| crystal | case | theory | remark | result |
|---|---|---|---|---|
| a-SiO2 with an OH site density of 4.1 sites/nm² | reaction [C5H9O2]* + HfCp(NMe2)3 → NMe2* + [C5H9O2]Hf(C5H5)(NMe2)2 (HfCp(NMe2)3 = (cyclopentadienyl)tris(dimethylamido)hafnium) at a full inhibitor layer of pivalic acid (bound by tBuCOOH + OH* → C5H9O2* + H2O; 2.8 per nm²), 1.45 nm² cell, gas at 10 Pa | transition-state theory on optB88-vdW//r2SCAN+rVV10 | not checked against measurements; a spectator ligand has slipped on or left its metal; one patch of a glass that a learned potential made; the slab has a lower form; with estimated vibrations | log10 k_fwd (k_fwd in s⁻¹, adsorbed reactant) at 250 °C -14.0 |
| amorphous Si3N4 with 4.3 NH2 and 4.3 NH per 100 Å² of surface | reaction N-H* + MoO2Br2 → N-MoO2Br* + HBr, 1.16 nm² cell, gas at 10 Pa | transition-state theory on HSE06-D3(BJ)//r2SCAN+rVV10 | r2SCAN+rVV10 missed its lab check on sticking probabilities; its edge-sharing tetrahedra may be unusually reactive; one patch of a glass that a learned potential made; the slab has a lower form; with estimated vibrations | log10 k_fwd (k_fwd in s⁻¹, adsorbed reactant) at 250 °C 8.1 |
| bare Ru(0001) | reaction [C4H9S]* + AlMe3 → Me* + [C4H9S]AlMe2* (AlMe3 = trimethylaluminium) at a full inhibitor layer of butanethiol (bound by BuSH → C4H9S* + ½ H2; 5.7 per nm²), less one molecule per cell,, 1.57 nm² cell, gas at 10 Pa | transition-state theory on rev-vdW-DF2//r2SCAN+rVV10 | not checked against measurements; from a constrained structure, not a true saddle; the top may be a constrained point on the way into the layer; with estimated vibrations | log10 k_fwd (k_fwd in s⁻¹, adsorbed reactant) at 250 °C 8.5 |
| a-HfO2 with an OH site density of 6.7 sites/nm² | reaction [C5H7O2]* + Hf(NMe2)4 → NMe2* + [C5H7O2]Hf(NMe2)3* (Hf(NMe2)4 = tetrakis(dimethylamido)hafnium) at a full inhibitor layer of acetylacetone (enol) (bound by Hacac + OH* → C5H7O2* + H2O; 3.3 per nm²), less one molecule per cell,, 1.19 nm² cell, gas at 10 Pa | transition-state theory on HSE06-D3(BJ)//r2SCAN+rVV10 | not checked against measurements; from a constrained structure, not a true saddle; one patch of a glass that a learned potential made; the constraint may raise the top; with estimated vibrations | log10 k_fwd (k_fwd in s⁻¹, adsorbed reactant) at 250 °C -10.6 |
| a-Al2O3 with an OH site density of 7.2 sites/nm² | reaction [C2H3O2]* + WF6 → F* + [C2H3O2]WF5* at a full inhibitor layer of acetic acid (bound by AcOH + OH* → C2H3O2* + H2O; 5.4 per nm²), less one molecule per cell,, 1.11 nm² cell, gas at 10 Pa | transition-state theory on HSE06-D3(BJ)//r2SCAN+rVV10 | not checked against measurements; one patch of a glass that a learned potential made; the reference layer relaxed to a lower form; the slab has a lower form; with estimated vibrations | log10 k_fwd (k_fwd in s⁻¹, adsorbed reactant) at 400 °C 4.9 |
| W (110), bare | reaction [C4H9N]H* + HfCl4 → [C4H9N]HfCl3* + HCl at a full inhibitor layer of butylamine (bound by BuNH2 → C4H10N* + ½ H2; 6.1 per nm²), 1.48 nm² cell, gas at 10 Pa | transition-state theory on rev-vdW-DF2//r2SCAN+rVV10 | not checked against measurements; from a constrained structure, not a true saddle; with estimated vibrations | log10 k_fwd (k_fwd in s⁻¹, adsorbed reactant) at 250 °C -31.8 |